We ran PBE on the H_i^{0} defect in hcp Li (P63/mmc, #194) (supercell size: 48 atoms) and found that its density of states N(E) averaged over approximately EF ± 0.4 eV is 0.431 states/eV per atom.

When an isolated sheet of S2Se2TaZr (Pm, #6) (1 ML) is calculated with LDA, the calculated band-gap energy is 0.00 eV.

We ran PBE on a CoSiV(010) slab (Pnma, #62) (3.6 Å thin film) and found that its mean NN distance is 2.249 Å, its extent of the slab's atomic coordinates along the surface normal is 2.370 Å and its min. internuclear distance is 2.218 Å.

When V substituting for Nb (site 1 of 2) in Hf2Nb4C5 (C2) (1 in 12) is calculated with mBJ, the calculated electronic gap between occupied and empty levels is 0.000 eV.

When a chalcopyrite CdGeP2(110) slab (10.1 Å thin film) is calculated with revPBE, the calculated band-gap energy is 0.98 eV. In experiments on bulk CdGeP2 (chalcopyrite, I-42d), the band gap is 1.8 eV (298 K).

When Fe3Ge2Hf3Pb (P-62m, #189) is calculated with MS2 (remark: doubtful: it includes the strain energy of another functional's geometry), the E_f is -0.29 eV/atom.

We ran PBE on an AsCoCuGa(010) slab (Pmn21, #31) (5.8 Å thin film) and found that its mean NN distance is 2.429 Å, its extent of the slab's atomic coordinates along the surface normal is 5.150 Å and its min. internuclear distance is 2.263 Å.

When an ordered Mg0.5Zn0.5F2(100) slab (Cmmm, #65) (13.4 Å thin film) is calculated with PBE, the valence band maximum below the vacuum level is 8.99 eV.

We ran r²SCAN on defect pyrochlore CsO6W2 (remark: doubtful: it includes the strain energy of another functional's geometry) and found that its E_f is -2.34 eV/atom.

We ran PBEsol on a BeMnV(010) slab (Ama2, #40) (11.6 Å thin film) (remark: doubtful) and found that its mean NN distance is 2.259 Å, its extent of the slab's atomic coordinates along the surface normal is 10.33 Å and its min. internuclear distance is 2.147 Å.

When a neutral Zr vacancy in ZrTi2N3 (I4/mmm) (30-atom cell, from the pure elements) is calculated with r²SCAN, the energy of formation is 3.07 eV.

We ran SevenNet-0+D3(BJ) (machine-learned potential) on an O2Sn(0001) slab (P3121, #152) (12.5 Å thin film) and found that its surface formation energy is 0.68 J m⁻².

When the V_N^{0} defect (next to 4 Ge) in ordered Ge2.5Si0.5N4 (R-3m, #166) (supercell size: 28 atoms) is calculated with PBEsol, the average nearest-neighbor outward relaxation at the defect site is -0.024 Å and the maximum host-atom displacement is 0.153 Å.

When an isolated sheet of S4Se2W3 (Cm, #8) (2 ML) is calculated with optB88-vdW (remark: doubtful), the valence band maximum below the vacuum level is 4.66 eV.

When CaCd2O4Zn (P-42m, #111) is calculated with LDA, the E_f is -1.82 eV/atom.

When a CrB-type HfNi(010) slab (9.7 Å thin film) is calculated with PBEsol, the surface formation energy is 1.89 J m⁻².